## scandium indium sulfide ScInS3 (I41/amd, No. 141), element: In
r²SCAN results
mean screening shift of In 3d5/2: 0.94 eV